Calculated properties

electron-induced ion-pair dissociation of gaseous GeCl2(CO) into CO⁺ and GeCl2⁻ / B2GP-PLYP-D3(BJ)//ωB97X-D3(BJ) (remark: not checked against measurements) / reaction threshold energy from thermochemistry at 0 K 12.75 eV
gas-phase dissociative ionization e⁻ + SnMe3Et → SnMe2Et + CH3⁺ + 2 e⁻ / r2SCAN-D4//ωB97X-D3(BJ) (remark: not checked against measurements) / reaction threshold energy from thermochemistry at 0 K 12.83 eV
gas-phase dissociative electron attachment e⁻ + BH2(SiMe3) → BH2⁻ + SiMe3 / CCSD(T)//ωB97X-D3(BJ) (remark: not checked against measurements; a ground state's spin is unsure) / reaction threshold energy from thermochemistry at 0 K 3.46 eV
the gas-phase dissociative electron attachment e⁻ + MoOClBr → MoClBr⁻ + O / B2GP-PLYP-D3(BJ)//ωB97X-D3(BJ) (remark: not checked against measurements) / reaction threshold energy from thermochemistry at 0 K 4.43 eV
gas-phase ion-pair formation e⁻ + Nb(NtBu)Br → NbBr⁻ + NtBu⁺ (rearranged) + e⁻ / B2GP-PLYP-D3(BJ)//ωB97X-D3(BJ) (remark: not checked against measurements; a ground state's spin is unsure) / reaction threshold energy from thermochemistry at 0 K 10.76 eV
the gas-phase dissociative ionization e⁻ + MoO2Cl2(AsH3) → MoO2Cl(AsH3)⁺ + Cl + 2 e⁻ / PBE0-D3(BJ)//ωB97X-D3(BJ) (remark: not checked against measurements) / reaction threshold energy from thermochemistry at 0 K 10.93 eV
electron-impact dissociative attachment of VO(OH) gas forming V(OH) and O⁻ / ωB97M-V//ωB97X-D3(BJ) (remark: not checked against measurements; unsure, as CCSD(T) disagrees) / reaction threshold energy from thermochemistry at 0 K 4.85 eV
gas-phase electron–AlBrI2 collision process yielding the AlI2⁺ fragment ion, a neutral Br atom and 2 free electrons / PBE0-D3(BJ)//ωB97X-D3(BJ) (remark: not checked against measurements) / reaction threshold energy from thermochemistry at 0 K 11.30 eV
gas-phase dissociative electron attachment e⁻ + tBuSH → (CH3)2CSH⁻ + CH3, parent molecule: tert-butanethiol / r2SCAN-D4//ωB97X-D3(BJ) (remark: not checked against measurements) / reaction threshold energy from thermochemistry at 0 K 2.62 eV
polar dissociation of an isolated SiHClI molecule to SiHI⁺ and Cl⁻ by electron impact / ωB97M-V//ωB97X-D3(BJ) (remark: not checked against measurements) / reaction threshold energy from thermochemistry at 0 K 8.45 eV
polar dissociation of an isolated CrO2Br molecule to CrO2⁺ and Br⁻ by electron impact / B2GP-PLYP-D3(BJ)//ωB97X-D3(BJ) (remark: not checked against measurements; spin-contaminated) / reaction threshold energy from thermochemistry at 0 K 8.96 eV
electron-impact dissociative attachment of IrOF3 gas forming IrF3 and O⁻ / r2SCAN-D4//ωB97X-D3(BJ) (remark: not checked against measurements) / reaction threshold energy from thermochemistry at 0 K 2.94 eV
gas-phase dissociative ionization e⁻ + HfCp(OH)3 → HfCp(OH)2⁺ + OH + 2 e⁻ / r2SCAN-D4//ωB97X-D3(BJ) (remark: not checked against measurements) / reaction threshold energy from thermochemistry at 0 K 11.19 eV
process e⁻ + HfF3(OH) → HfF3⁻ + OH (DEA, gas phase) / PBE0-D3(BJ)//ωB97X-D3(BJ) (remark: not checked against measurements) / reaction threshold energy from thermochemistry at 0 K 4.49 eV
gas-phase electron collision with CH2=CHCN that yields a singly charged atomic hydrogen cation, neutral CH2CCN and 2 free electrons, parent molecule: acrylonitrile / PBE0-D3(BJ)//ωB97X-D3(BJ) / reaction threshold energy from thermochemistry at 0 K 17.90 eV
the gas-phase dissociative electron attachment e⁻ + InH2Ph → InHPh + H⁻ / ωB97M-V//ωB97X-D3(BJ) (remark: not checked against measurements) / reaction threshold energy from thermochemistry at 0 K 2.33 eV
gas-phase dissociative ionization e⁻ + Mo(EtCp)(CO)(NO) → Mo(CO)(NO)⁺ + EtCp + 2 e⁻ / B2GP-PLYP-D3(BJ)//ωB97X-D3(BJ) (remark: not checked against measurements; the double hybrid and the other functionals disagree) / reaction threshold energy from thermochemistry at 0 K 12.88 eV
electron-impact dissociative attachment of RhOF gas forming RhO and F⁻ / r2SCAN-D4//ωB97X-D3(BJ) (remark: not checked against measurements) / reaction threshold energy from thermochemistry at 0 K 0.87 eV
gas-phase electron-impact dissociative ionization e + Co(CO)3(NO) → Co(CO)2(NO)⁺ + CO + 2e / PBE0-D3(BJ)//ωB97X-D3(BJ) (remark: not checked against measurements) / reaction threshold energy from thermochemistry at 0 K 9.02 eV
gas-phase electron-impact dissociative ionization e + Ir(CO)3(NO) → Ir(CO)3⁺ + NO + 2e / PBE0-D3(BJ)//ωB97X-D3(BJ) (remark: not checked against measurements) / reaction threshold energy from thermochemistry at 0 K 9.80 eV
gas-phase dissociative ionization e⁻ + BCl2(NEtMe) → BCl(NEtMe) + Cl⁺ + 2 e⁻ / ωB97M-V//ωB97X-D3(BJ) (remark: not checked against measurements) / reaction threshold energy from thermochemistry at 0 K 18.24 eV
the gas-phase dissociative ionization e⁻ + CClBrI → CBrI + Cl⁺ + 2 e⁻ / ωB97M-V//ωB97X-D3(BJ) (remark: not checked against measurements) / reaction threshold energy from thermochemistry at 0 K 16.07 eV
the gas-phase dissociative ionization e⁻ + AlCl2(SH) → AlCl2 + SH⁺ + 2 e⁻ / ωB97M-V//ωB97X-D3(BJ) (remark: not checked against measurements) / reaction threshold energy from thermochemistry at 0 K 14.43 eV
gas-phase EI fragmentation pathway HCS + e⁻ → CS + H⁺ + 2e⁻ / CCSD(T)//ωB97X-D3(BJ) (remark: not checked against measurements) / reaction threshold energy from thermochemistry at 0 K 15.71 eV